First-principles data

ωB97M-V//PBE0-D3(BJ) run on gas-phase reaction AlCl2(NHiPr) → AlCl2(NH2) + propene (remark: not checked against measurements) finished: single-step enthalpy barrier at 298 K = 313.8 kJ mol⁻¹, Δ‡G (one step, 298 K, 1 bar) = 313 kJ mol⁻¹, Δ‡G (one step, 500 K, 1 bar) = 313 kJ mol⁻¹, Δ‡G (one step, 700 K, 1 bar) = 311 kJ mol⁻¹
transition-state theory on rev-vdW-DF2//r²SCAN+rVV10 run on clean (0001) facet of Ru, reaction [C2H5S]* + Hf(NMe2)4 → NMe2* + [C2H5S]Hf(NMe2)3 (Hf(NMe2)4 = tetrakis(dimethylamido)hafnium) at a full inhibitor layer of diethyl sulfide (bound by Et2S → C2H5S* + C2H5*; 2.5 per nm²), 1.57 nm² cell, gas at 10 Pa (remark: not checked against measurements; no saddle was found; the products lie above the transition state; with estimated vibrations) finished: log10 of the site-normalized net reaction rate in s⁻¹ at 150 °C, with competing channels neglected = -20.2, log10 of the site-normalized net reaction rate in s⁻¹ at 250 °C, with competing channels neglected = -15.8, log10 of the site-normalized net reaction rate in s⁻¹ at 350 °C, with competing channels neglected = -12.8